Computed values

[r²SCAN] Sc₃Sn₇ (space group Cmmm): states at the Fermi level per eV per atom of its element (Sc 3d) = 0.52, states at the Fermi level per eV per atom of its element (Sn 5s) = 0.056, states at the Fermi level per eV per atom of its element (Sn 5p) = 0.23
[r²SCAN] Ca₃MgAg₄ (space group P4/mmm): states at the Fermi level per eV per atom of its element (Ca 3d) = 0.57, states at the Fermi level per eV per atom of its element (Ag 4d) = 0.026
[r2SCAN+rVV10] La₄AlTe₃ (space group P2/c): formation energy = -1.5 eV/atom
[r2SCAN+U shifted to the HSE06 gap] AgCo(SeO3)2 (space group Pna21): onset of direct absorption at 1 per μm = 3.22 eV, theoretical onset above band gap = 0.35 eV, onset of direct absorption at 10 per μm = 3.88 eV, direct absorption at 589 nm = 0.00 per μm, efficiency of an ideal solar cell 0.5 μm thick by direct absorption = 2.5 %
[r²SCAN] SrPt4In6 (space group I-42m): formation energy = -0.7 eV/atom
[r²SCAN] RbLiNbF6 (space group P-31c): energy above hull = 43 meV/atom, cohesive energy = 4.80 eV/atom, density = 3.27 g/cm³
[r²SCAN] Hf₂FePtBi₂ (space group I4̄2d): shear modulus = 58.2 GPa, Young's modulus = 153 GPa, Poisson ratio = 0.31, density = 13.5 g/cm³, hydrostatic bulk modulus = 135 GPa, universal anisotropy index = 0.09
[r²SCAN] Co₂Te₅ (space group C2/c): plasma frequency = 2.26 eV, rms Fermi velocity = 3.53 ×10⁵ m/s, resistivity times mean free path = 37.0 ×10⁻¹⁶ Ω m², lowest plasma frequency = 2.05 eV, highest plasma frequency = 2.46 eV, resistivity times mean free path along best axis = 33.5 ×10⁻¹⁶ Ω m²
[r²SCAN] Sc₂Se₂S (space group Immm): field gradient Vzz (S) = -3.97 ×10²¹ V/m², field gradient's asymmetry (S) = 0.44, quadrupole coupling size (S) = 6.66 MHz, highest NQR line (S) = 3.44 MHz
[HSE06] Mn₃PaO₈ (space group C2/m): theoretical gap of one spin = 4.13 eV
[r2SCAN+rVV10] Tl2Pu2HfSe6 (space group C2/m): magnetic moment = 0.9 μB/atom
[r²SCAN] MnFe (space group P-3m1): width of hyperbolic range = 0.00 eV, mean interband ε2 from 800 to 2500 nm = 47
[r²SCAN] Rb₃Na₂NpO₆ (space group C2/m): field gradient Vzz (Na) = 1.05 ×10²¹ V/m², field gradient's asymmetry (Na) = 0.36, quadrupole coupling size (Na) = 2.64 MHz, highest NQR line (Na) = 1.35 MHz, field gradient Vzz (Np) = 2.92 ×10²¹ V/m², field gradient's asymmetry (Np) = 0.35
[r²SCAN] MnFe₂Pt (space group I4/mmm): log moment slope with log volume = 0.68, hydrostatic bulk modulus = 159 GPa
[r2SCAN+U] Ba₂La₂Cu₂Fe₂O₁₁ (space group P4mm): mean Bader charge (Ba) = 1.55 e, mean Bader charge (La) = 2.19 e, mean Bader charge (Cu) = 1.20 e, mean Bader charge (Fe) = 1.85 e, mean Bader charge (O) = -1.23 e
[r2SCAN+rVV10] CsYbS2 (space group R-3m): shear modulus = 26.8 GPa, Young's modulus = 67.2 GPa, Poisson ratio = 0.25, density = 5.50 g/cm³, hydrostatic bulk modulus = 45.2 GPa, universal anisotropy index = 0.69